{"formula": "hafnium(IV) oxide", "case": "recoil event initiated on the hafnium sublattice, baddeleyite structure, monoclinic, a < b < c, β = 99°, O coordination 7, 192 atoms at 0 K, recoil vector about 3° from [001], angle to nearest bond 31°, passing the O atom 1.8 Å ahead at a distance of 1.1 Å", "xc": "r²SCAN molecular dynamics", "remark": "this method missed its lab check in oxides; from the kinematics of one head-on collision with a free atom", "minimum H ion energy to give the threshold recoil (for any lasting damage) [eV]": 1670, "minimum He ion energy to give the threshold recoil (for any lasting damage) [eV]": 436, "minimum B ion energy to give the threshold recoil (for any lasting damage) [eV]": 174, "minimum F ion energy to give the threshold recoil (for any lasting damage) [eV]": 108, "minimum Ar ion energy to give the threshold recoil (for any lasting damage) [eV]": 62.6, "minimum As ion energy to give the threshold recoil (for any lasting damage) [eV]": 44.9}
{"formula": "moly disulfide", "case": "recoil event initiated on the sulfur sublattice, 2H polytype, bonded to 3 Mo, 150-atom supercell at 0 K, r2SCAN+rVV10 lattice, recoil along [-1 0.24 0.76 0.03], 38° off a bond direction, passing 0.9 Å from the S atom 3.0 Å ahead", "xc": "r²SCAN molecular dynamics", "remark": "not checked against measurements; from the kinematics of one head-on collision with a free atom", "minimum H ion energy to give the threshold recoil (for any lasting damage) [eV]": 152, "minimum He ion energy to give the threshold recoil (for any lasting damage) [eV]": 45.6, "minimum B ion energy to give the threshold recoil (for any lasting damage) [eV]": 23.9, "minimum F ion energy to give the threshold recoil (for any lasting damage) [eV]": 19.3, "minimum Ar ion energy to give the threshold recoil (for any lasting damage) [eV]": 18.2, "minimum As ion energy to give the threshold recoil (for any lasting damage) [eV]": 21.4}
{"formula": "aluminium trifluoride", "case": "recoil event initiated on the fluorine sublattice, α-AlF3 (PKA with 2 bonded Al), 176 atoms, 0 K, recoil ~3° off [-1010], angle to closest bond 78°, closest approach of the path 0.2 Å to the F atom 3.4 Å ahead", "xc": "r²SCAN molecular dynamics", "remark": "not checked against measurements; from the kinematics of one head-on collision with a free atom", "minimum H ion energy to give the threshold recoil (for any lasting damage) [eV]": 103, "minimum He ion energy to give the threshold recoil (for any lasting damage) [eV]": 34.3, "minimum B ion energy to give the threshold recoil (for any lasting damage) [eV]": 21.3, "minimum F ion energy to give the threshold recoil (for any lasting damage) [eV]": 19.7, "minimum Ar ion energy to give the threshold recoil (for any lasting damage) [eV]": 22.5, "minimum As ion energy to give the threshold recoil (for any lasting damage) [eV]": 30.5}
{"formula": "Si2N2O", "case": "recoiling Si atom, sinoite structure, axes c < b < a, bonded to 3 N and 1 O, 200-atom cell at 0 K, kicked along [0.15 0.22 -1], 48° from pointing at a bonded neighbour, on a line that passes 0.8 Å from the N atom 3.1 Å ahead", "xc": "r²SCAN molecular dynamics", "remark": "this method missed its lab check in oxides; from the kinematics of one head-on collision with a free atom", "minimum H ion energy to give the threshold recoil (for any lasting damage) [eV]": 441, "minimum He ion energy to give the threshold recoil (for any lasting damage) [eV]": 135, "minimum B ion energy to give the threshold recoil (for any lasting damage) [eV]": 73.5, "minimum F ion energy to give the threshold recoil (for any lasting damage) [eV]": 61.3, "minimum Ar ion energy to give the threshold recoil (for any lasting damage) [eV]": 60.9, "minimum As ion energy to give the threshold recoil (for any lasting damage) [eV]": 74.4}